Computed values

the study of a defect (r²SCAN+rVV10, against HSE06's band edges, with one trapped carrier's self-interaction removed) gives Li on Be's site in MgZnBeTe3 (Cc) an E_f(defect) at EF = (EV + EC)/2 for the most favorable chemical potentials of -0.21 eV.
r²SCAN+rVV10 predicts that RaGe3 (R-3m, rhombohedral) has a magnetic moment of 0.00 μB per atom.
r²SCAN gives the In7Au2Rh2Na(111) surface (Cmm2, orthorhombic) a molecular CO2 adsorption energy (DFT, r2SCAN) of -0.32 eV.
r²SCAN+rVV10 predicts that Sc15AcTe16 (P-3m1, trigonal) has a magnetic moment of 0.00 μB per atom.
r²SCAN+rVV10 predicts that ordered K0.5Na0.5Ir2ZnGe2 (Pmma, orthorhombic) has a weighted surface energy of the Wulff shape of 0.47 J m-2, a dominant facet family's share of the equilibrium crystal shape (ECS) area of 71 %, an equilibrium morphology flatness of 5.8, an elongation of the equilibrium crystal habit of 1.01, a Wadell sphericity of the Wulff polyhedron of 0.59 and a formation energy of a 5 nm nanoparticle of -0.189 eV atom⁻¹.
GGA-PBEsol predicts that Ni8TiZr7BAs7 (Pm, monoclinic) has a V/N of 14.4 Å^3/atom.
r²SCAN with independent particles and HSE06's gap, where absorption reaches 1 per μm gives MgZn2O3 (Cmc21) (gap: HSE06, wavelength: 589, thickness: 500) an optical absorption edge taken at α = 1 μm⁻¹ of 3.45 eV.
r²SCAN predicts that Sr4TaO6 (R-3c) has a mass density of 6.15 g/cm3 and an E_coh per atom of 5.92 eV atom⁻¹.
r²SCAN predicts that the InIr2LaN(112) surface (Cmcm, orthorhombic) has an E_surf of 1.09 J m-2.
r²SCAN predicts that TiHf2Li6N6 (P31m, trigonal) has an E_f of -1.30 eV atom⁻¹.
NEVPT2 predicts that MgTa2O6 (Pbcn) has a Ni²⁺ ³A_2 → ³T_2 transition energy of 0.76 eV, a d–d excitation energy to the ³T_1(F) state of nickel(II) of 1.30 eV and a Ni²⁺ ³T_1(P) band position of 3.00 eV.
r²SCAN+rVV10 predicts that InMg3LiO5 (Cmcm, orthorhombic) has a bulk modulus B0 of 156 GPa.
HSE predicts that Ba3ZnO4 (Pmm2) has a calculated bandgap of 2.30 eV.
r²SCAN gives La2AlRuO6 (P21/c) a bulk modulus B0 of 189 GPa.
r²SCAN predicts that GaNiTa (Pnma, orthorhombic) has a magnetic moment of 0.00 μB per atom.
r²SCAN gives Mg3Zr4N7 (C2/m) a V/N of 11.5 Å^3/atom.